DFT results

Compound, Space group, System, Functional, Remark, Result
Sr2La4Sn3O2(101) surface, I4/mmm, 9.7 Å film, DFT-PBEsol, -, E_vac − E_F 2.56 eV
HfNbCoSi2, C2/m, -, r2SCAN+rVV10, doubtful: it includes the strain energy of another functional's geometry, E_form -0.77 eV/atom
InCuGa2O4, C2/m, -, TM, -, D(E) averaged from about 0.4 eV below to about 0.4 eV above E_F 0.119 states/eV per atom
Hf3RhCu2, -, "(110) film, about 9 Å thick ({110} on the underlying cubic axes), with Au for the outermost Cu", rev-vdW-DF2, -, E_vac − E_F 4.35 eV
Na3MgHP2O8, P-1, "germanium at the phosphorus position (Ge_P), 1 in 6", HSEsol, -, computed max. energy gap near E_F 4.379 eV; computed energy of the lowest unoccupied state relative to the highest occupied state 2.043 eV; M_tot per cell 1 μB; highest spin moment of any atom 0.640 μB
Mn2Sn3O8(110) surface, C2/m, 10.5 Å film, WC, -, highest spin moment of any atom 4.609 μB
ordered Mg0.25Cd0.375Zn0.375O, Pm, "neutral zinc on the magnesium site (Zn_Mg) (site 1 of 2), 32-atom cell", DFT-r2SCAN, -, computed max. energy gap near E_F 0.891 eV; computed energy of the lowest unoccupied state relative to the highest occupied state 0.891 eV
In3GaAl4As8, Pm, "neutral Al vacancy (site 1 of 4), 32-atom cell", GAM, "doubtful: the moment doesn't fit the electron count, so bands are partly filled on this k-mesh", M_tot per cell 1.11 μB; highest spin moment of any atom 0.248 μB
Fr2Se3, Cmc2_1, -, PET-MAD-S 1.6 (machine-learned potential), -, E_form -0.93 eV/atom
Y2AuIn8, Cmmm, -, DFT-PBEsol, -, D(E) averaged from about 0.4 eV below to about 0.4 eV above E_F 0.415 states/eV per atom
TiCrCl6, -, two-dimensional crystal, DFT (LDA), -, magnetic moment per atom 0.50 μB per atom
SnCl2, C2/m, "neutral tin self-interstitial (Sn_i), 27-atom cell, Cl-rich", DFT-HSE06, doubtful: it includes the strain energy of another functional's geometry, energy of formation 4.41 eV
Ti2Pt6CuAg3, Cm, -, PET-OMAD-S (machine-learned potential), -, K_0 193 GPa
Ti4O5, I4/m, "bromine at the oxygen position (Br_O) (4-fold site), 1 in 20", DFT-r2SCAN, -, energy of substitution 5.59 eV
CrClBr2, C2/m, "sheet, 2 layers", PBEsol+DMFT, -, computed E_gap 1.95 eV
thortveitite-type In2Si2O7, -, "arsenic at the oxygen position (As_O) (site 3 of 3), 1 in 28", DFT (LDA), doubtful, computed max. energy gap near E_F 0.618 eV
ordered SbSe0.5S1.5, Cm, -, PET-OMat-S+D3(BJ) (machine-learned potential), -, E_form -0.30 eV/atom
SnTe3, P4/nmm, "(101) surface, 8.3 Å film", DFT-PBEsol, -, E_vac − E_F 4.58 eV
TiV2Mo(110) surface, F-43m, 8.6 Å film, DFT-HSE06, -, computed E_gap 0.00 eV
RuSeTe(010) surface, P2_1/c, 12.3 Å film, MGGAC, -, E_vac − E_CBM 4.57 eV
V5Al3(100) surface, I-4m2, 5.5 Å film, HSEsol, doubtful: it includes the strain energy of another functional's geometry, surface energy σ 2.67 J/m²
MoRh3Al2, P4/mmm, "iron at the rhodium position (Fe_Rh) (13-fold site), 1 in 12", DFT-PBEsol, -, D(E) averaged from about 0.4 eV below to about 0.4 eV above E_F 0.381 states/eV per atom
Ba2ScBiO6, Fm-3m, "neutral oxygen vacancy defect (Vac_O), 30-atom cell", DFT-HSE06, -, mean radial shift ⟨Δr⟩ of the defect's first neighbours (negative if inward) 0.057 Å; largest host-atom relaxation distance 0.346 Å
Cr2FeAl, F-43m, -, DFT-PBEsol, doubtful, D(E) averaged from about 0.2 eV below to about 0.2 eV above E_F 0.745 states/eV per atom; mean Fermi speed 2.217 10⁵ m/s; spin polarisation near the Fermi level -72.68 %; isotropic shear modulus μ (Hill approximation) 108.0 GPa; VRH-averaged elastic modulus E 276.8 GPa; elastic modulus C11 329.6 GPa
LuTeH(11-20) surface, P-6m2, 7.7 Å film, DFT-HSE06, -, computed E_gap 2.17 eV
ScRuCoP2, I-4m2, "(100) surface, 3.8 Å film", MS0, -, computed E_gap 0.00 eV
La7Bi3N2, I4/mmm, "neutral bismuth vacancy defect (Vac_Bi) (12-fold site), 24-atom cell", WC, -, D(E) averaged from about 0.4 eV below to about 0.4 eV above E_F 0.894 states/eV per atom
ZrPdAg, P4/nmm, "molybdenum at the zirconium position (Mo_Zr), 1 in 8", DFT-r2SCAN, -, energy of substitution 1.15 eV
ordered Mg0.5Cd0.25Zn0.25S, I-42m, "gallium at the cadmium position (Ga_Cd), 1 in 4", N12, doubtful: it includes the strain energy of another functional's geometry, energy of substitution 1.04 eV
CuAl3, R-3m, -, DFT-HSE06, -, computed E_gap 0.00 eV
BSi2P, I-42d, -, DFT-r2SCAN, doubtful, electron effective mass 0.30 m_0
MgCuAs, P63mc, "(11-20) surface, 8.2 Å film", DFT-HSE06, -, computed E_gap 0.30 eV